Computed values

| compound | symmetry | functional | result |
|---|---|---|---|
| Rb3Pa2UN6 | C2/m | HSE06 hybrid DFT | calculated band gap 2.77 eV |
| Y$_{2}$ZrPt$_{2}$ | P4/mbm | r2SCAN meta-GGA | interband imaginary permittivity ε″ at 0.5 eV 53; interband imaginary permittivity ε″ at 0.75 eV 37; interband imaginary permittivity ε″ at 1 eV 40; interband imaginary permittivity ε″ at 1.25 eV 27; interband imaginary permittivity ε″ at 1.5 eV 23; interband imaginary permittivity ε″ at 2 eV 20 |
| CaCoGa$_{4}$ | Pmma | r2SCAN meta-GGA | 3d orbital population per Co atom (occupied states) 8.0; mean energy of the filled cobalt 3d states measured from the Fermi level -1.60 eV; 4s orbital population per Ga atom (occupied states) 1.1; mean energy of the filled gallium 4s states measured from the Fermi level -6.24 eV; 4p orbital population per Ga atom (occupied states) 2.3; mean energy of the filled gallium 4p states measured from the Fermi level -3.38 eV |
| EuGdCuO$_{4}$ | I4mm | r2SCAN meta-GGA | Cu–O nearest-neighbor distance 1.94 angstrom; Gd–O nearest-neighbor distance 2.26 angstrom; Eu–O nearest-neighbor distance 2.30 angstrom |
| C6H4BCl3N2Se | C2/m | r²SCAN+rVV10 | elastic modulus c$_{44}$ 3.7 GPa; elastic modulus c$_{55}$ 12.3 GPa; elastic modulus c$_{66}$ 1.0 GPa; elastic modulus c$_{15}$ 8.1 GPa; elastic modulus c$_{25}$ -0.6 GPa; elastic modulus c$_{35}$ -1.3 GPa |
| CsRbSnTe$_{2}$Se | C2/m | r²SCAN+rVV10 | 5p orbital population per Sn atom (occupied states) 2.2; 5s orbital population per Te atom (occupied states) 1.8; tellurium 5s band centre (filled states only, valence band top at zero) -10.13 eV; 5p orbital population per Te atom (occupied states) 4.7; tellurium 5p band centre (filled states only, valence band top at zero) -1.38 eV; 4p orbital population per Se atom (occupied states) 4.9 |
| BaSr$_{2}$S$_{3}$ | P$\bar{3}$m1 | HSE06 hybrid DFT | calculated lowest direct bandgap 3.62 eV; calculated band-gap energy (incl. SOC) 3.20 eV |
| YRu$_{2}$IrB | P4/mmm | r2SCAN meta-GGA | ΔH$_{f}$ -0.49 eV atom⁻¹ |